Simulation summary

Q: What does r2SCAN+rVV10 give for RbCeBr5 in C2/c?
A: The dNN(Ce–Br) is 2.71 Å and the dNN(Rb–Br) is 3.42 Å.

Q: What does r2SCAN+rVV10 give for RbEuZnSe3 in Cmcm?
A: The dNN(Zn–Se) is 2.43 Å, the dNN(Eu–Se) is 2.92 Å and the dNN(Rb–Se) is 3.43 Å.